DFT results

[r2SCAN+D4] AsSeCl in P63mc, no. 186: electron band mass = 0.31 m_0
[WC] ordered Cd2Se0.5S0.5Po in I-4, no. 82 (remark: doubtful: it includes the strain energy of another functional's geometry): mixing enthalpy with respect to I-42d Cd2SPo and I-42d Cd2SePo = 0.554 meV per atom
[r2SCAN] HfPd2Te6 in P-3m1, Br substituting for Te (site 2 of 3), 1 in 24: density of states N(E) averaged over approximately EF ± 0.4 eV = 0.435 states/eV per atom
[TM] Ca2MgIn6(11-20) surface in P-3m1, no. 164, slab thickness = 9.6 Å: electron work function = 3.9 eV
[r2SCAN] ScNbPd6 in P4/mmm, no. 123, platinum-for-palladium substitution (Pt_Pd) (next to 4 Nb and 8 Pd), 1 of 24 replaced: ΔE_sub = -0.5 eV
[HSE06] Mo2As3 in C2/m, no. 12: density of states N(E) averaged over approximately EF ± 0.4 eV = 0.291 states/eV per atom
[HSE06] Sc6IrTe2 in P31m, no. 157, cobalt-for-iridium substitution (Co_Ir), 1 of 6 replaced: density of states N(E) averaged over approximately EF ± 0.4 eV = 0.750 states/eV per atom
[PBEsol] Y3Ag3Ga8 in C2/m, Lu substituting for Y (17-fold site), 1 in 6: ΔE_sub = 0.4 eV
[HSE06] CrB-type TiB(100) surface, slab thickness = 6.5 Å: density of states N(E) averaged over approximately EF ± 0.2 eV = 0.446 states/eV per atom
[MS-PBEl] Ca2MgAg4Al3 in P-4m2, no. 115, titanium-for-calcium substitution (Ti_Ca), Ti doping level: 25%: density of states N(E) averaged over approximately EF ± 0.4 eV = 0.460 states/eV per atom
[HSE06] Y2IrPt3Al4 in P-4m2, no. 115: density of states N(E) averaged over approximately EF ± 0.4 eV = 0.447 states/eV per atom
[HSE06] ScV2AlO6 in R3, no. 146, neutral hydrogen interstitial defect (H_i), simulation box of 40 atoms: density of states N(E) averaged over approximately EF ± 0.4 eV = 0.041 states/eV per atom, spin polarization near the Fermi level = 100 %, total spin moment per cell = 17 Bohr magnetons, maximum spin magnetic moment on a single atom = 2.102 Bohr magnetons
[r2SCAN] AuIn2 in Fm-3m, As substituting for Au, 1 in 8: density of states N(E) averaged over approximately EF ± 0.4 eV = 0.321 states/eV per atom
[r2SCAN+D3(BJ)] InGaSe3 in C2/m, no. 12, tin-for-gallium substitution (Sn_Ga), 1 of 6 replaced: cell parameter a = 13.18 Å, b = 3.870 Å, c-axis length = 10.54 Å, doped-site bond distance d_avg, averaged over the 4 nearest neighbours = 2.591 Å, relative change in volume per atom = 0.856 %
[PBEsol] Pt5SnSb in P4/mmm, no. 123, indium-for-antimony substitution (In_Sb), 1 of 4 replaced: density of states N(E) averaged over approximately EF ± 0.4 eV = 0.320 states/eV per atom
[r2SCAN] Y5Ge4 in C2/m: mass per unit volume = 5.694 g/cm3, mean nearest-neighbour distance = 2.832 Å, cell parameter a = 10.85 Å, b = 4.310 Å, c-axis length = 9.882 Å, angle β between the conventional lattice vectors a and c = 111.9 deg